Computed values

Task: estimate the ωB97M-V//ωB97X-D3(BJ) result for the gas-phase dissociation ScHEt2 → ScHEt + C2H5 (remark: not checked against measurements).
Answer: BDE(0 K) 2.86 eV

Task: estimate the CCSD(T)//ωB97X-D3(BJ) result for the gas-phase dissociation tBuOH → tBu + OH (parent molecule: tert-butanol) (remark: not checked against measurements).
Answer: BDE(0 K) 4.08 eV

Q: What does r2SCAN-D4//ωB97X-D3(BJ) give for the gas-phase dissociation HfF4(AsH3) → HfF4 + AsH3 (remark: not checked against measurements)?
A: The BDE(0 K) is 0.30 eV.

Task: estimate the ωB97M-V//ωB97X-D3(BJ) result for the gas-phase dissociation HfCpF → HfF + Cp (remark: not checked against measurements; spin-contaminated).
Answer: BDE(0 K) 4.26 eV

Task: estimate the r2SCAN-D4//ωB97X-D3(BJ) result for the gas-phase dissociation ReO3(OMe) → ReO3 + OCH3 (remark: not checked against measurements).
Answer: BDE(0 K) 4.23 eV

Task: estimate the B2GP-PLYP-D3(BJ)//ωB97X-D3(BJ) result for the gas-phase dissociation MoO(NMe2)2 → Mo(NMe2)2 + O (remark: not checked against measurements).
Answer: BDE(0 K) 7.08 eV

Task: estimate the r2SCAN-D4//ωB97X-D3(BJ) result for the gas-phase dissociation GeMe2Cl2 → GeMe2Cl + Cl (remark: not checked against measurements).
Answer: BDE(0 K) 4.22 eV

Q: What does CCSD(T)//ωB97X-D3(BJ) give for the gas-phase dissociation AlCl2(NEtMe) → AlCl(NEtMe) + Cl (remark: not checked against measurements)?
A: The BDE(0 K) is 5.12 eV.

Q: What does r2SCAN-D4//ωB97X-D3(BJ) give for the gas-phase dissociation Y(vinyl)Cl2 → YCl2 + C2H3 (remark: not checked against measurements)?
A: The BDE(0 K) is 3.34 eV.

Task: estimate the B2GP-PLYP-D3(BJ)//ωB97X-D3(BJ) result for the removal of one bromine atom from an isolated WCl$_3$Br molecule to leave WCl$_3$ (remark: not checked against measurements).
Answer: BDE(0 K) 3.37 eV

Task: estimate the B2GP-PLYP-D3(BJ)//ωB97X-D3(BJ) result for the gas-phase dissociation SnCl(OEt) → Sn(OEt) + Cl (remark: not checked against measurements).
Answer: BDE(0 K) 4.17 eV

Task: estimate the PBE0-D3(BJ)//ωB97X-D3(BJ) result for the gas-phase dissociation SiH3(vinyl) → SiH3 + C2H3 (remark: not checked against measurements).
Answer: BDE(0 K) 3.94 eV

Task: estimate the ωB97M-V//ωB97X-D3(BJ) result for the gas-phase dissociation Ge(O)Me2 → GeMe2 + O (remark: not checked against measurements; a structure keeps a stray imaginary mode).
Answer: BDE(0 K) 4.66 eV

Q: What does r2SCAN-D4//ωB97X-D3(BJ) give for the gas-phase dissociation TaCl5(NCMe) → TaCl5 + MeCN (NCMe: acetonitrile) (remark: not checked against measurements)?
A: The BDE(0 K) is 0.85 eV.

Task: estimate the PBE0-D3(BJ)//ωB97X-D3(BJ) result for the gas-phase dissociation ZnMe(StBu) → ZnMe + StBu (remark: not checked against measurements).
Answer: BDE(0 K) 3.40 eV

Q: What does B2GP-PLYP-D3(BJ)//ωB97X-D3(BJ) give for the removal of one chlorine atom from an isolated HfCl$_3$(OAc) molecule to leave HfCl$_2$(OAc) (remark: not checked against measurements)?
A: The BDE(0 K) is 5.26 eV.

Q: What does PBE0-D3(BJ)//ωB97X-D3(BJ) give for the gas-phase dissociation AlMe2(CF3) → AlMe(CF3) + CH3 (remark: not checked against measurements)?
A: The BDE(0 K) is 3.42 eV.

Task: estimate the B2GP-PLYP-D3(BJ)//ωB97X-D3(BJ) result for the gas-phase dissociation Ru(C4H6)(CO) → Ru(CO) + 1,3-C4H6 (ligand: butadiene) (remark: not checked against measurements).
Answer: BDE(0 K) 2.83 eV

Q: What does B2GP-PLYP-D3(BJ)//ωB97X-D3(BJ) give for the dissociation of the gas-phase dimer (InI$_3$)2 into two InI$_3$ monomers (remark: not checked against measurements)?
A: The BDE(0 K) is 1.26 eV.

Q: What does ωB97M-V//ωB97X-D3(BJ) give for the gas-phase dissociation HNiPr2 → CH3CHNHCH(CH3)2 + CH3 (parent molecule: diisopropylamine) (remark: not checked against measurements)?
A: The BDE(0 K) is 3.40 eV.

Task: estimate the PBE0-D3(BJ)//ωB97X-D3(BJ) result for Cr(CO)$_5$ → Cr(CO)$_4$ + CO (gas phase) (remark: not checked against measurements).
Answer: BDE(0 K) 1.78 eV

Task: estimate the PBE0-D3(BJ)//ωB97X-D3(BJ) result for the gas-phase dissociation AlF3(NCMe) → AlF3 + MeCN (NCMe: acetonitrile) (remark: not checked against measurements).
Answer: BDE(0 K) 1.37 eV

Task: estimate the ωB97M-V//ωB97X-D3(BJ) result for the removal of one oxygen atom from an isolated OsOF$_3$ molecule to leave OsF$_3$ (remark: not checked against measurements).
Answer: BDE(0 K) 5.11 eV

Task: estimate the PBE0-D3(BJ)//ωB97X-D3(BJ) result for the gas-phase dissociation ZnEt(NiPr2) → Zn(NiPr2) + C2H5 (remark: not checked against measurements).
Answer: BDE(0 K) 2.90 eV